Simulation summary

When P-4m2 GaAlAs2 doped with 1.4×10²¹ cm⁻³ Be (12.5% of the Ga sites) (ordered alloy, neutral dopants in a periodic supercell, undoped r2SCAN lattice parameters, without SOC) is calculated with LAK on r²SCAN geometries (remark: not checked against measurements), the Fermi level below the valence band edge (undoped host with as many holes in rigid bands) is 0.285 eV and the density of states at the Fermi level (undoped host with as many holes in rigid bands) is 7.7e+21 per eV per cm³.